DFT results

crystal & case & functional & remark & result \\
\hline
cleavage of the Ge–H bond in the GeH(SiH3)2–H cluster model of SiGe by HF2⁻ in aqueous solution & 3 more waters included explicitly, 1 mol dm⁻³ etchant, proceeds directly with no adduct & DLPNO-CCSD(T)/CBS//B3LYP-D4 plus ωB97M-V/SMD solvation & this method missed its lab check & Gibbs energy of the reactant complex relative to the separated reactants (25 °C) 29.0 kJ/mol; Gibbs energy of the transition state relative to the separated reactants (2 Ge-F bonds form, Ge-H breaks and H transfer, 25 °C) 153.6 kJ/mol; Gibbs energy of the product complex relative to the separated reactants (25 °C) 36.5 kJ/mol \\
aqueous cleavage of the Si-O bond of Si(OH)3-OB(OH)3⁻ (a cluster model of borosilicate glass) by F⁻ & 3 added explicit waters, c(etchant) = 1 mol/L, along the associative path & LC-ωPBE-D3(BJ)/SMD//B3LYP-D4 & this method missed its lab check; continuum solvation is poor at so high a charge & Gibbs energy of the reactant complex relative to the separated reactants (25 °C) 26.7 kJ/mol; Gibbs energy of the first transition state relative to the separated reactants (Si-F forms, 25 °C) 68.7 kJ/mol; Gibbs energy of the first intermediate relative to the separated reactants (adduct, 25 °C) 63.1 kJ/mol; Gibbs energy of the second intermediate relative to the separated reactants (adduct, 25 °C) 83.0 kJ/mol; Gibbs energy of the third transition state relative to the separated reactants (Si-O breaks, 25 °C) 91.3 kJ/mol; Gibbs energy of the product complex relative to the separated reactants (25 °C) 48.2 kJ/mol \\
aqueous-phase hydrolysis of the Hf-O linkage by H3O⁺ in the Hf(OH)2F-OHf(OH)3 cluster representing HfO2 & 3 extra explicit H2O, [etchant] = 1 M, hydrolysis pathway & LC-ωPBE-D3(BJ)/SMD//B3LYP-D4 & this method missed its lab check; includes the metal's uptake of water; the metal may hold too few waters; forms with a further bridge, which can be much lower, were left out & Gibbs energy of the reactant complex relative to the separated reactants (25 °C) -139.3 kJ/mol; Gibbs energy of the transition state relative to the separated reactants (Hf-O breaks, 25 °C) -75.2 kJ/mol; Gibbs energy of the product complex relative to the separated reactants (25 °C) -95.2 kJ/mol \\
the aqueous cleavage of the Si-Cl bond of Si(OSiH3)(OH)2-Cl (a cluster model of SiO2 with leftover Cl) by water & 3 further explicit waters, in pure water, direct path with no adduct & r2SCAN-D4/SMD//B3LYP-D4 & this method missed its lab check & Gibbs energy of the reactant complex relative to the separated reactants (25 °C) 0.4 kJ/mol; Gibbs energy of the transition state relative to the separated reactants (Si-O forms, Si-Cl breaks and H transfer, 25 °C) 39.5 kJ/mol; Gibbs energy of the product complex relative to the separated reactants (25 °C) -32.9 kJ/mol \\
aqueous cleavage of the Si-O bond of Si(OH)2-O in the ring Si(OH)2O(Si(OH)2O)3 (a cluster model of SiO2) by HF2⁻ & 3 added explicit waters, c(etchant) = 1 mol/L, along the associative path & ωB97M-V/SMD//B3LYP-D4 & this method missed its lab check & Gibbs energy of the reactant complex relative to the separated reactants (25 °C) -24.0 kJ/mol; Gibbs energy of the first transition state relative to the separated reactants (Si-F forms and H transfer, 25 °C) 22.1 kJ/mol; Gibbs energy of the first intermediate relative to the separated reactants (adduct, 25 °C) -3.1 kJ/mol; Gibbs energy of the second transition state relative to the separated reactants (H transfer, 25 °C) 9.7 kJ/mol; Gibbs energy of the second intermediate relative to the separated reactants (adduct, 25 °C) 7.9 kJ/mol; Gibbs energy of the third intermediate relative to the separated reactants (adduct, 25 °C) 13.6 kJ/mol \\
the aqueous cleavage of the Si-N bond of Si(NH2)3-N(SiH3)2 (a cluster model of silicon nitride) by acetic acid & 3 further explicit waters, etchant at 1 mol/L, associative path & r2SCAN-D4/SMD//B3LYP-D4 & this method missed its lab check & Gibbs energy of the reactant complex relative to the separated reactants (25 °C) -2.3 kJ/mol; Gibbs energy of the first transition state relative to the separated reactants (Si-O forms, 25 °C) 42.2 kJ/mol; Gibbs energy of the first intermediate relative to the separated reactants (adduct, 25 °C) 0.6 kJ/mol; Gibbs energy of the second transition state relative to the separated reactants (3 H transfers, 25 °C) 31.1 kJ/mol; Gibbs energy of the second intermediate relative to the separated reactants (adduct, 25 °C) -53.7 kJ/mol; Gibbs energy of the third transition state relative to the separated reactants (Si-O forms, 25 °C) -2.4 kJ/mol \\
aqueous Si-Ge scission with NH2O⁻ as the etching species (SiH2(GeH3)-GeH3 cluster for SiGe) & 3 added explicit waters, c(etchant) = 1 mol/L, along the associative path & ωB97M-V/C-PCM//B3LYP-D4 & this method missed its lab check & Gibbs energy of the reactant complex relative to the separated reactants (25 °C) 26.2 kJ/mol; Gibbs energy of the first intermediate relative to the separated reactants (adduct, 25 °C) -5.3 kJ/mol; Gibbs energy of the second transition state relative to the separated reactants (Si-Ge breaks, 25 °C) 48.0 kJ/mol; Gibbs energy of the second intermediate relative to the separated reactants (with the bond broken and a new group on the center, 25 °C) 2.9 kJ/mol; Gibbs energy of the third transition state relative to the separated reactants (Si-O forms and H transfer, 25 °C) 24.3 kJ/mol; Gibbs energy of the product complex relative to the separated reactants (25 °C) -59.0 kJ/mol \\
the aqueous cleavage of the Si-Ge bond of SiH(GeH3)F-GeH3 (a cluster model of SiGe) by HF2⁻ & 3 further explicit waters, etchant at 1 mol/L, associative path & ωB97M-V/SMD//B3LYP-D4 & this method missed its lab check & Gibbs energy of the reactant complex relative to the separated reactants (25 °C) 19.7 kJ/mol; Gibbs energy of the first intermediate relative to the separated reactants (adduct, 25 °C) 13.6 kJ/mol; Gibbs energy of the second intermediate relative to the separated reactants (with the bond broken and a new group on the center, 25 °C) 39.0 kJ/mol; Gibbs energy of the third transition state relative to the separated reactants (Si-F forms and H transfer, 25 °C) 40.9 kJ/mol; Gibbs energy of the third intermediate relative to the separated reactants (with the bond broken and a new group on the center, 25 °C) 29.8 kJ/mol; Gibbs energy of the fourth transition state relative to the separated reactants (2 H transfers, 25 °C) 30.7 kJ/mol \\
GeH(OH)2-SiH3 + HO2⁻ reaction in aqueous solution (Ge–Si bond oxidation, SiGe cluster model) & stepwise oxidative pathway, 1 M etchant, 3 added explicit waters & ωB97M-V/C-PCM//B3LYP-D4 & this method missed its lab check & Gibbs energy of the reactant complex relative to the separated reactants (25 °C) 9.9 kJ/mol; Gibbs energy of the first transition state relative to the separated reactants (Si-O forms, 25 °C) 11.6 kJ/mol; Gibbs energy of the intermediate relative to the separated reactants (with the bond whole, 25 °C) -7.3 kJ/mol; Gibbs energy of the second transition state relative to the separated reactants (Ge-O forms, Ge-Si breaks and O-O breaks, 25 °C) 16.2 kJ/mol; Gibbs energy of the product complex relative to the separated reactants (25 °C) -473.6 kJ/mol \\
aqueous cleavage of the Al-O bond of [Al(OH)3-OSi(OH)3]⁻ (a cluster model of a silicate of Al) by F⁻ & 3 additional explicit water molecules, 1 M etchant, pathway in which the metal first binds the incoming group & ωB97M-V/C-PCM//B3LYP-D4 & this method missed its lab check; continuum solvation is poor at so high a charge; includes the metal's uptake of water; the metal may hold too few waters; forms with a further bridge, which can be much lower, were left out & Gibbs energy of the reactant complex relative to the separated reactants (25 °C) 12.0 kJ/mol; Gibbs energy of the first transition state relative to the separated reactants (Al-F forms, 25 °C) 38.2 kJ/mol; Gibbs energy of the intermediate relative to the separated reactants (with the bond whole and a new group other than water on the metal, 25 °C) 17.8 kJ/mol; Gibbs energy of the second transition state relative to the separated reactants (Al-O breaks, 25 °C) 47.6 kJ/mol; Gibbs energy of the product complex relative to the separated reactants (25 °C) 32.7 kJ/mol \\
the aqueous cleavage of the Ge-N bond of Ge(OH)3-NHGe(OH)3 (a cluster model of the oxidised surface of a nitride of Ge) by HCl & 3 further explicit waters, etchant at 1 mol/L, its parts already together, associative path & ωB97M-V/C-PCM//B3LYP-D4 & this method missed its lab check & Gibbs energy of the reactant complex relative to the separated reactants (25 °C) 0.7 kJ/mol; Gibbs energy of the first transition state relative to the separated reactants (Ge-Cl forms, 25 °C) 3.2 kJ/mol; Gibbs energy of the intermediate relative to the separated reactants (adduct, 25 °C) -22.7 kJ/mol; Gibbs energy of the second transition state relative to the separated reactants (Ge-N breaks, 25 °C) 2.9 kJ/mol; Gibbs energy of the product complex relative to the separated reactants (25 °C) -12.4 kJ/mol \\
the aqueous cleavage of the Al-Sb bond of Al(OH)2(H2O)-SbH2 (a cluster model of AlSb) by HF & 3 further explicit waters, etchant at 1 mol/L, a path on which the metal first binds the new group & r2SCAN-D4/SMD//B3LYP-D4 & this method missed its lab check; includes the metal's uptake of water; the metal may hold too few waters & Gibbs energy of the reactant complex relative to the separated reactants (25 °C) -21.5 kJ/mol; Gibbs energy of the first transition state relative to the separated reactants (Al-F forms and H transfer, 25 °C) 16.6 kJ/mol; Gibbs energy of the first intermediate relative to the separated reactants (with the bond whole and a new group other than water on the metal, 25 °C) -49.9 kJ/mol; Gibbs energy of the second transition state relative to the separated reactants (Al-Sb breaks, 25 °C) -24.6 kJ/mol; Gibbs energy of the second intermediate relative to the separated reactants (with the bond broken and a new group other than water on the metal, 25 °C) -42.9 kJ/mol; Gibbs energy of the third transition state relative to the separated reactants (H transfer, 25 °C) -44.0 kJ/mol \\
aqueous cleavage of the Sb-O bond of Sb(OH)2-OSb(OH)2 (a cluster model of the native oxide of a III-V compound of Sb) by F⁻ & 3 added explicit waters, c(etchant) = 1 mol/L, along the associative path & ωB97M-V/C-PCM//B3LYP-D4 & this method missed its lab check & Gibbs energy of the reactant complex relative to the separated reactants (25 °C) 23.5 kJ/mol; Gibbs energy of the first transition state relative to the separated reactants (Sb-F forms, 25 °C) 18.6 kJ/mol; Gibbs energy of the first intermediate relative to the separated reactants (adduct, 25 °C) 5.0 kJ/mol; Gibbs energy of the second transition state relative to the separated reactants (2 H transfers, 25 °C) 41.0 kJ/mol; Gibbs energy of the second intermediate relative to the separated reactants (adduct, 25 °C) 38.3 kJ/mol; Gibbs energy of the third transition state relative to the separated reactants (H transfer, 25 °C) 43.7 kJ/mol \\
H3PO4-assisted hydrolysis of the Si–N bond in the SiCN cluster model Si(OH)3-N(CH3)2 in aqueous solution & 3 added explicit waters, c(etchant) = 1 mol/L, along the associative path & r2SCAN-D4/SMD//B3LYP-D4 & this method missed its lab check & Gibbs energy of the reactant complex relative to the separated reactants (25 °C) -33.9 kJ/mol; Gibbs energy of the first transition state relative to the separated reactants (Si-O forms, 25 °C) -15.5 kJ/mol; Gibbs energy of the first intermediate relative to the separated reactants (adduct, 25 °C) -19.8 kJ/mol; Gibbs energy of the second intermediate relative to the separated reactants (adduct, 25 °C) -25.2 kJ/mol; Gibbs energy of the third transition state relative to the separated reactants (Si-N breaks and H transfer, 25 °C) -12.3 kJ/mol; Gibbs energy of the product complex relative to the separated reactants (25 °C) -112.4 kJ/mol \\
the aqueous cleavage of the Ge-Ge bond of GeH2(GeH3)-GeH3 (a cluster model of germanium) by HF & 3 further explicit waters, etchant at 1 mol/L, direct path with no adduct & PBE0-D3(BJ)/SMD//B3LYP-D4 & this method missed its lab check & Gibbs energy of the reactant complex relative to the separated reactants (25 °C) 22.6 kJ/mol; Gibbs energy of the transition state relative to the separated reactants (Ge-F forms, Ge-Ge breaks and 4 H transfers, 25 °C) 163.4 kJ/mol; Gibbs energy of the product complex relative to the separated reactants (25 °C) 51.6 kJ/mol \\
wet-chemical Si-Si bond oxidation by aqueous peracetic acid in a SiH2F-SiH3 cluster representing silicon & stepwise oxidative pathway, 1 M etchant, 3 added explicit waters & ωB97M-V/C-PCM//B3LYP-D4 & this method missed its lab check & Gibbs energy of the reactant complex relative to the separated reactants (25 °C) 25.5 kJ/mol; Gibbs energy of the first transition state relative to the separated reactants (Si-O forms and 2 H transfers, 25 °C) 47.5 kJ/mol; Gibbs energy of the intermediate relative to the separated reactants (adduct, 25 °C) 45.6 kJ/mol; Gibbs energy of the second transition state relative to the separated reactants (Si-O forms, Si-Si breaks, O-O breaks and 2 H transfers, 25 °C) 87.0 kJ/mol; Gibbs energy of the product complex relative to the separated reactants (25 °C) -511.6 kJ/mol \\
the aqueous cleavage of the Sn-N bond of Sn(OH)3-NHSn(OH)3 (a cluster model of the oxidised surface of a nitride of Sn) by HF with H3O⁺ & 3 further explicit waters, etchant at 1 mol/L, its parts already together, a path on which the metal first binds the new group & r2SCAN-D4/SMD//B3LYP-D4 & this method missed its lab check; includes the metal's uptake of water; the metal may hold too few waters; forms with a further bridge, which can be much lower, were left out & Gibbs energy of the reactant complex relative to the separated reactants (25 °C) -121.5 kJ/mol; Gibbs energy of the first transition state relative to the separated reactants (Sn-F forms, 25 °C) -106.9 kJ/mol; Gibbs energy of the intermediate relative to the separated reactants (with the bond whole and a new group other than water on the metal, 25 °C) -177.1 kJ/mol; Gibbs energy of the second transition state relative to the separated reactants (Sn-N breaks, 25 °C) -94.5 kJ/mol; Gibbs energy of the product complex relative to the separated reactants (25 °C) -177.8 kJ/mol \\
Si–N bond rupture upon H3PO4 attack on the silicon nitride model compound Si(NH2)(OH)2-NH2 in aqueous media & 3 added explicit waters, c(etchant) = 1 mol/L, along the associative path & r2SCAN-D4/SMD//B3LYP-D4 & this method missed its lab check & Gibbs energy of the reactant complex relative to the separated reactants (25 °C) -30.1 kJ/mol; Gibbs energy of the first transition state relative to the separated reactants (Si-O forms, 25 °C) -8.0 kJ/mol; Gibbs energy of the first intermediate relative to the separated reactants (adduct, 25 °C) -42.4 kJ/mol; Gibbs energy of the second transition state relative to the separated reactants (2 H transfers, 25 °C) -34.6 kJ/mol; Gibbs energy of the second intermediate relative to the separated reactants (adduct, 25 °C) -77.3 kJ/mol; Gibbs energy of the third transition state relative to the separated reactants (Si-N breaks, 25 °C) -41.4 kJ/mol \\
reaction in water of the NH2O⁻ anion with the silicon nitride model compound Si(OH)3-NHSiH3 to break the Si–N bond & 3 added explicit waters, c(etchant) = 1 mol/L, along the associative path & ωB97M-V/SMD//B3LYP-D4 & this method missed its lab check & Gibbs energy of the reactant complex relative to the separated reactants (25 °C) -17.9 kJ/mol; Gibbs energy of the first transition state relative to the separated reactants (Si-O forms, 25 °C) 19.2 kJ/mol; Gibbs energy of the first intermediate relative to the separated reactants (adduct, 25 °C) -8.4 kJ/mol; Gibbs energy of the second transition state relative to the separated reactants (H transfer, 25 °C) 36.4 kJ/mol; Gibbs energy of the second intermediate relative to the separated reactants (adduct, 25 °C) 29.2 kJ/mol; Gibbs energy of the product complex relative to the separated reactants (25 °C) -31.9 kJ/mol \\
silicon nitride wet-etch step in which aqueous HF with acetic acid breaks the Si-N bond of the model cluster Si(NH2)3-N(SiH3)2 & 3 extra explicit H2O, [preassociated etchant] = 1 M, associative mechanism & r2SCAN-D4/SMD//B3LYP-D4 & this method missed its lab check & Gibbs energy of the reactant complex relative to the separated reactants (25 °C) -10.9 kJ/mol; Gibbs energy of the first transition state relative to the separated reactants (Si-F forms, 25 °C) 2.6 kJ/mol; Gibbs energy of the first intermediate relative to the separated reactants (adduct, 25 °C) -53.8 kJ/mol; Gibbs energy of the second intermediate relative to the separated reactants (adduct, 25 °C) -66.6 kJ/mol; Gibbs energy of the third transition state relative to the separated reactants (Si-O forms, 25 °C) -40.8 kJ/mol; Gibbs energy of the third intermediate relative to the separated reactants (adduct, 25 °C) -58.9 kJ/mol \\
reaction of H2O2 with GeF3–OGe(OH)3 (model compound for GeO2) in water that cleaves the Ge–O linkage but not the reagent's O–O bond & 3 added explicit waters, c(etchant) = 1 mol/L, along the associative path & r2SCAN-D4/SMD//B3LYP-D4 & this method missed its lab check & Gibbs energy of the reactant complex relative to the separated reactants (25 °C) 18.9 kJ/mol; Gibbs energy of the first intermediate relative to the separated reactants (adduct, 25 °C) -20.2 kJ/mol; Gibbs energy of the second intermediate relative to the separated reactants (adduct, 25 °C) -26.6 kJ/mol; Gibbs energy of the third transition state relative to the separated reactants (Ge-O forms, 25 °C) -18.1 kJ/mol; Gibbs energy of the third intermediate relative to the separated reactants (adduct, 25 °C) -33.5 kJ/mol; Gibbs energy of the fourth intermediate relative to the separated reactants (adduct, 25 °C) -48.2 kJ/mol \\
the aqueous cleavage of the Ti-N bond of Ti(NH2)3-NHTi(NH2)3 (a cluster model of a nitrogen-rich nitride of Ti) by H3PO4 & 3 further explicit waters, etchant at 1 mol/L, a path on which the metal first binds the new group & LC-ωPBE-D3(BJ)/SMD//B3LYP-D4 & this method missed its lab check; includes the metal's uptake of water; the metal may hold too few waters; forms with a further bridge, which can be much lower, were left out & Gibbs energy of the reactant complex relative to the separated reactants (25 °C) -423.0 kJ/mol; Gibbs energy of the intermediate relative to the separated reactants (with the bond whole and a new group other than water on the metal, 25 °C) -486.0 kJ/mol; Gibbs energy of the product complex relative to the separated reactants (25 °C) -589.3 kJ/mol \\
Si–N bond rupture upon HF attack on the silicon nitride model compound SiF3-NHSi(OH)3 in aqueous media & 3 added explicit waters, c(etchant) = 1 mol/L, along the associative path & ωB97M-V/SMD//B3LYP-D4 & this method missed its lab check & Gibbs energy of the reactant complex relative to the separated reactants (25 °C) 19.9 kJ/mol; Gibbs energy of the first transition state relative to the separated reactants (Si-F forms and H transfer, 25 °C) 27.7 kJ/mol; Gibbs energy of the first intermediate relative to the separated reactants (adduct, 25 °C) -6.5 kJ/mol; Gibbs energy of the second transition state relative to the separated reactants (H transfer, 25 °C) 4.6 kJ/mol; Gibbs energy of the second intermediate relative to the separated reactants (adduct, 25 °C) -26.1 kJ/mol; Gibbs energy of the third transition state relative to the separated reactants (Si-O forms, 25 °C) -17.0 kJ/mol \\
OH⁻-induced Ge–Ge cleavage of GeH2(GeH3)-GeH3 in water (cluster model for Ge) & 3 more waters included explicitly, 1 mol dm⁻³ etchant, proceeds directly with no adduct & r2SCAN-D4/SMD//B3LYP-D4 & this method missed its lab check & Gibbs energy of the reactant complex relative to the separated reactants (25 °C) 33.0 kJ/mol; Gibbs energy of the intermediate relative to the separated reactants (with the bond broken and a new group on the center, 25 °C) 87.0 kJ/mol; Gibbs energy of the second transition state relative to the separated reactants (H transfer, 25 °C) 94.8 kJ/mol; Gibbs energy of the product complex relative to the separated reactants (25 °C) 36.2 kJ/mol \\
the aqueous oxidation of the Ge-H bond of Ge(GeH3)2(OH)-H (a cluster model of germanium) by HO2⁻ & 3 further explicit waters, etchant at 1 mol/L, one-step oxidation & ωB97M-V/C-PCM//B3LYP-D4 & this method missed its lab check & Gibbs energy of the reactant complex relative to the separated reactants (25 °C) 6.0 kJ/mol; Gibbs energy of the product complex relative to the separated reactants (25 °C) -360.1 kJ/mol \\
H3O⁺-promoted hydrolysis of the Si–N bond of the Si3N4 model cluster Si(NHSiH3)(NH2)2-NH2 in water & 3 added explicit waters, c(etchant) = 1 mol/L, along the associative path & LC-ωPBE-D3(BJ)/SMD//B3LYP-D4 & this method missed its lab check & Gibbs energy of the reactant complex relative to the separated reactants (25 °C) -22.1 kJ/mol; Gibbs energy of the first transition state relative to the separated reactants (Si-O forms, 25 °C) -4.9 kJ/mol; Gibbs energy of the first intermediate relative to the separated reactants (adduct, 25 °C) -11.9 kJ/mol; Gibbs energy of the second intermediate relative to the separated reactants (adduct, 25 °C) -2.7 kJ/mol; Gibbs energy of the third intermediate relative to the separated reactants (adduct, 25 °C) -77.3 kJ/mol; Gibbs energy of the fourth transition state relative to the separated reactants (Si-N breaks, 25 °C) -47.7 kJ/mol \\
Si–O bond cleavage in SiF3-OB(OH)3⁻ (borosilicate glass cluster model) by HF in aqueous solution & 3 added explicit waters, c(etchant) = 1 mol/L, along the associative path & r2SCAN-D4/SMD//B3LYP-D4 & this method missed its lab check & Gibbs energy of the reactant complex relative to the separated reactants (25 °C) 0.2 kJ/mol; Gibbs energy of the first transition state relative to the separated reactants (Si-F forms, 25 °C) 9.9 kJ/mol; Gibbs energy of the first intermediate relative to the separated reactants (adduct, 25 °C) -21.9 kJ/mol; Gibbs energy of the second transition state relative to the separated reactants (H transfer, 25 °C) -8.0 kJ/mol; Gibbs energy of the second intermediate relative to the separated reactants (adduct, 25 °C) -8.5 kJ/mol; Gibbs energy of the third transition state relative to the separated reactants (Si-O forms, 25 °C) 2.1 kJ/mol \\
Si–O bond cleavage in the zirconium silicate cluster model Si(OH)3–OZr(OH)3 by F⁻ in aqueous solution & 3 added explicit waters, c(etchant) = 1 mol/L, along the associative path & r2SCAN-D4/SMD//B3LYP-D4 & this method missed its lab check; includes the metal's uptake of water; the metal may hold too few waters; forms with a further bridge, which can be much lower, were left out & Gibbs energy of the reactant complex relative to the separated reactants (25 °C) -49.1 kJ/mol; Gibbs energy of the first transition state relative to the separated reactants (Si-F forms, 25 °C) 22.8 kJ/mol; Gibbs energy of the intermediate relative to the separated reactants (adduct, 25 °C) -11.9 kJ/mol; Gibbs energy of the second transition state relative to the separated reactants (Si-O breaks, 25 °C) 8.5 kJ/mol; Gibbs energy of the product complex relative to the separated reactants (25 °C) -20.1 kJ/mol \\
aqueous cleavage of the Si-Si bond of Si(OSiH3)(SiH3)(OH)-SiH3 (a cluster model of silicon with oxygen) by F⁻ & 3 added explicit waters, c(etchant) = 1 mol/L, along the associative path & LC-ωPBE-D3(BJ)/SMD//B3LYP-D4 & this method missed its lab check & Gibbs energy of the reactant complex relative to the separated reactants (25 °C) 22.1 kJ/mol; Gibbs energy of the first transition state relative to the separated reactants (Si-F forms, 25 °C) 55.4 kJ/mol; Gibbs energy of the intermediate relative to the separated reactants (adduct, 25 °C) 34.0 kJ/mol; Gibbs energy of the second transition state relative to the separated reactants (Si-Si breaks and H transfer, 25 °C) 64.8 kJ/mol; Gibbs energy of the product complex relative to the separated reactants (25 °C) -67.6 kJ/mol \\
hydrolysis of the Si–C bond in Si(OH)3-CH(SiH3)2 (a cluster model of SiC or SiCO) by water in aqueous solution & associative route in pure H₂O, 3 explicit waters in addition to the reactants & LC-ωPBE-D3(BJ)/SMD//B3LYP-D4 & this method missed its lab check & Gibbs energy of the reactant complex relative to the separated reactants (25 °C) 14.0 kJ/mol; Gibbs energy of the intermediate relative to the separated reactants (adduct, 25 °C) 107.8 kJ/mol; Gibbs energy of the second transition state relative to the separated reactants (Si-C breaks and 3 H transfers, 25 °C) 161.8 kJ/mol; Gibbs energy of the product complex relative to the separated reactants (25 °C) -59.4 kJ/mol \\
the aqueous cleavage of the Si-N bond of Si(NHSiH3)2(NH2)-NH2 (a cluster model of silicon nitride) by HF2⁻ & 3 further explicit waters, etchant at 1 mol/L, associative path & PBE0-D3(BJ)/SMD//B3LYP-D4 & this method missed its lab check & Gibbs energy of the reactant complex relative to the separated reactants (25 °C) 15.5 kJ/mol; Gibbs energy of the first transition state relative to the separated reactants (Si-F forms, 25 °C) 37.9 kJ/mol; Gibbs energy of the first intermediate relative to the separated reactants (adduct, 25 °C) -18.4 kJ/mol; Gibbs energy of the second intermediate relative to the separated reactants (adduct, 25 °C) -18.4 kJ/mol; Gibbs energy of the second transition state relative to the separated reactants (Si-N breaks, 25 °C) -4.0 kJ/mol; Gibbs energy of the product complex relative to the separated reactants (25 °C) -43.5 kJ/mol \\
neutral Si–Ge bond hydrolysis in SiH2(GeH3)–GeH3 (SiGe cluster model) in water & associative route in pure H₂O, 3 explicit waters in addition to the reactants & LC-ωPBE-D3(BJ)/SMD//B3LYP-D4 & this method missed its lab check & Gibbs energy of the reactant complex relative to the separated reactants (25 °C) 17.5 kJ/mol; Gibbs energy of the first intermediate relative to the separated reactants (adduct, 25 °C) 120.2 kJ/mol; Gibbs energy of the second transition state relative to the separated reactants (Si-Ge breaks, 25 °C) 126.6 kJ/mol; Gibbs energy of the second intermediate relative to the separated reactants (with the bond broken and a new group on the center, 25 °C) 113.9 kJ/mol; Gibbs energy of the third transition state relative to the separated reactants (2 H transfers, 25 °C) 110.0 kJ/mol; Gibbs energy of the product complex relative to the separated reactants (25 °C) -30.6 kJ/mol \\